Calculated properties

| Compound | Symmetry | System | Method | Remark | Result |
|---|---|---|---|---|---|
| CsCl-type RhIn | - | Mg atom occupying an In lattice site, 1/16 substitution | PBEsol | - | electronic density of states near the Fermi level (within about 0.4 eV) 0.463 states/eV per atom |
| TiIrCuAl(110) surface | F4̄3m | 8.5 Å thick film | PET-OMAD-S (machine-learned potential) | - | surface energy γ 1.81 J m-2 |
| ZrTeS₄ | - | isolated sheet | LDA | - | ionization energy 6.33 eV |
| Ti₅V₃O₁₆ | P1 | - | BEEF-vdW | - | maximum local spin moment 0.981 μB |
| Hf₃S₂SeTe₃ | Cm | neutral missing Hf atom (next to 3 S, 2 Se and 1 Te), 27-atom supercell | HSE06+D3(BJ) | doubtful: the cell, or its vacuum, may be too small for this result | electronic density of states near the Fermi level (within about 0.4 eV) 0.010 states/eV per atom |
| V7Al | R-3m | Tl substituting for Al, 1 in 4 | r²SCAN+SOC | - | electronic density of states near the Fermi level (within about 0.4 eV) 1.195 states/eV per atom |
| CrGaSe₃ | P2₁/m | isolated sheet, 1 layer thick | rVV10 | - | E_form -0.41 eV per atom |
| Mo₂IrRh | Pmm2 | - | v2-sregTM | - | electronic density of states near the Fermi level (within about 0.4 eV) 0.771 states/eV per atom |